First-principles data

[SCAN] ordered Mg0.5Zn0.5Se (space group P3m1), under uniaxial strain of -2% in the [0001] direction: calculated band-gap energy = 2.13 eV